Simulation summary

| Formula | Space group | Case | Theory | Result |
|---|---|---|---|---|
| W2Se3Te | P2/m | nanosheet, thickness 1 layer | DFT-LDA | directionally averaged hole effective mass (harmonic mean) 0.510 m0 |
| Cd4ZnSTeSe3 | C2 | - | r²SCAN | directionally averaged hole effective mass (harmonic mean) 0.274 m0; E_mix (ref. Cd4ZnSTe4 and Cd4ZnSSe4, both Imm2) 5.613 meV atom⁻¹ |